| Compound | Case | Functional | Remark | Result |
|---|---|---|---|---|
| bare W(110) surface | reaction Hf(NEtMe)4 → C12H31HfN4* + H* (by C-H scission; Hf(NEtMe)4 = tetrakis(ethylmethylamido)hafnium) at a full inhibitor layer of butanethiol (bound by BuSH → C4H9S* + ½ H2; 6.1 per nm²), 1.48 nm² surface unit cell, gas-phase pressure of 10 Pa | transition-state theory on optB88-vdW//r2SCAN+rVV10 | not checked against measurements; from a constrained structure, not a true saddle; with estimated vibrations | Arrhenius activation energy referenced to the adsorbed state at 250 °C 6.46 eV; log k (base 10, k in s⁻¹) for the surface reaction from the adsorbed state at 250 °C -52.8; log10 γ (γ = reaction probability per collision) at 250 °C -66.6 |
| pristine TiN(100) | reaction [C11H19O2]* + Ru(tmm)(CO)3 → [C11H19O2]Ru(tmm)(CO)2* + CO (Ru(tmm)(CO)3 = tricarbonyl(trimethylenemethane)ruthenium) at a full inhibitor layer of 2,2,6,6-tetramethyl-3,5-heptanedione (enol) (bound by Hthd → C11H19O2* + ½ H2; 1.7 per nm²), less one molecule per cell,, 1.78 nm² surface unit cell, gas-phase pressure of 10 Pa | transition-state theory on r2SCAN+rVV10 | not checked against measurements; a lower path may exist; a structure isn't fully relaxed; from a constrained structure, not a true saddle; its electronic state is in doubt; with estimated vibrations | Arrhenius activation energy referenced to the adsorbed state at 250 °C 3.98 eV; log10 of the attempt frequency for reaction from the adsorbed state in s⁻¹ at 250 °C 13.1; log k (base 10, k in s⁻¹) for the surface reaction from the adsorbed state at 250 °C -25.3; log10 γ (γ = reaction probability per collision) at 250 °C -30.4 |
| bare amorphous HfO2 | reaction O-[C3H9Si]* + Hf(NMe2)4 → O-Hf(NMe2)3* + [C3H9Si]NMe2 (Hf(NMe2)4 = tetrakis(dimethylamido)hafnium) at a full inhibitor layer of (dimethylamino)trimethylsilane (bound by SiMe3(NMe2) → SiC3H9* + C2H6N*; 0.8 per nm²), 1.19 nm² cell, gas at 10 Pa | transition-state theory on HSE06-D3(BJ)//r2SCAN+rVV10 | not checked against measurements; one patch of a glass that a learned potential made; with estimated vibrations | Arrhenius activation energy referenced to the adsorbed state at 250 °C 1.37 eV; log k (base 10, k in s⁻¹) for the surface reaction from the adsorbed state at 250 °C -0.1; log10 of the backward rate constant (s⁻¹) at 250 °C -1.9; log10 γ (γ = reaction probability per collision) at 250 °C -6.5 |
| amorphous SiO2 with 4.1 OH per nm² | reaction O-H* + Hf(NMe2)4 → O-Hf(NMe2)3* + HNMe2 (Hf(NMe2)4 = tetrakis(dimethylamido)hafnium) at a full inhibitor layer of (dimethylamino)dimethyl(octyl)silane (bound by SiMe2(nOct)(NMe2) + H* → SiC10H23* + C2H7N; 2.8 per nm²), 1.45 nm² cell, gas at 10 Pa | transition-state theory on optB88-vdW//r2SCAN+rVV10 | not checked against measurements; a higher saddle may lie on the way; an unconfirmed saddle; one patch of a glass that a learned potential made; the slab has a lower form; with estimated vibrations | Arrhenius activation energy referenced to the adsorbed state at 250 °C 2.81 eV; log k (base 10, k in s⁻¹) for the surface reaction from the adsorbed state at 250 °C -17.2; log10 γ (γ = reaction probability per collision) at 250 °C -24.6 |
| bare Ru(0001) surface | reaction TaCl5 → TaCl4* + Cl* at a full inhibitor layer of (dimethylamino)trimethylsilane (bound by SiMe3(NMe2) → SiC5H14N* + ½ H2; 1.9 per nm²), less one molecule per cell,, 1.57 nm² surface unit cell, gas-phase pressure of 10 Pa | transition-state theory on optB88-vdW//r2SCAN+rVV10 | not checked against measurements; an unconfirmed saddle; with estimated vibrations | Arrhenius activation energy referenced to the adsorbed state at 400 °C 0.25 eV; log k (base 10, k in s⁻¹) for the surface reaction from the adsorbed state at 400 °C 11.4; log10 of the backward rate constant (s⁻¹) at 400 °C 10.3; log10 of the forward rate per site in s⁻¹ at 400 °C, ignoring the reverse reaction 4.0 |
| bare Cu(110) surface | reaction MoCl5 → MoCl4* + Cl* at a full inhibitor layer of butanethiol (bound by BuSH → C4H9S* + ½ H2; 5.6 per nm²), less one molecule per cell,, 1.08 nm² surface unit cell, gas-phase pressure of 10 Pa | transition-state theory on rev-vdW-DF2//r2SCAN+rVV10 | not checked against measurements; from a constrained structure, not a true saddle; the adsorbed precursor is ionized, so this holds only at about one per cell; the inhibitors move aside, over an unknown barrier; the top may be a constrained point on the way into the layer; with estimated vibrations | Arrhenius activation energy referenced to the adsorbed state at 400 °C 0.40 eV; log k (base 10, k in s⁻¹) for the surface reaction from the adsorbed state at 400 °C 9.2 |